Computed values

* MgO (magnesia), P on the O site (P$_\text{O}$), charge +2, spin 1/2, about C2 symmetry, nucleus: P with 1 O at 1.74 Å and 4 Mg at 2.24 to 2.41 Å, part of the defect and with the most spin: hybrid DFT (HSE06) (remark: this charge is never the stable one; the isotropic part lacks core polarization) ³¹P HFC A$_{xx}$ (principal value of smallest magnitude) -181 MHz, intermediate-magnitude principal value of the ³¹P hyperfine tensor -186 MHz, strongest principal phosphorus-31 hyperfine coupling 610 MHz
* GaP (gallium(III) phosphide), P self-interstitial (P$_\text{i}$), charge 0, spin 1/2, about Cs symmetry, nucleus: P with 1 P at 2.10 Å and 1 Ga at 2.24 Å, part of the defect and with the most spin: hybrid DFT (HSE06) (remark: the isotropic part lacks core polarization) ³¹P HFC A$_{xx}$ (principal value of smallest magnitude) -126 MHz, intermediate-magnitude principal value of the ³¹P hyperfine tensor -129 MHz, strongest principal phosphorus-31 hyperfine coupling 456 MHz
* InP (indium(III) phosphide), In vacancy neighboring the P vacancy (V$_\text{In}$–V$_\text{P}$), charge -1, spin 1/2, about C3v symmetry, nucleus: P with 4 In at 2.53 to 2.61 Å, 2.53 Å from the atom with the most spin, mean of 6 alike: hybrid DFT (HSE06) (remark: this charge is never the stable one; the isotropic part lacks core polarization) ³¹P HFC A$_{xx}$ (principal value of smallest magnitude) 6.63 MHz, intermediate-magnitude principal value of the ³¹P hyperfine tensor 7.76 MHz, strongest principal phosphorus-31 hyperfine coupling 24.0 MHz
* alpha-quartz silicon dioxide, P on the Si site neighboring the F interstitial (P$_\text{Si}$–F$_\text{i}$), charge +1, spin 1/2, about C1 symmetry, nucleus: P with 4 O at 1.51 to 1.53 Å, part of the defect, 6.15 Å from the atom with the most spin: hybrid DFT (HSE06) (remark: HSE06, which gave the structure, may spread the hole too far; the isotropic part lacks core polarization) ³¹P HFC A$_{xx}$ (principal value of smallest magnitude) -0.14 MHz, intermediate-magnitude principal value of the ³¹P hyperfine tensor -0.23 MHz, strongest principal phosphorus-31 hyperfine coupling 0.29 MHz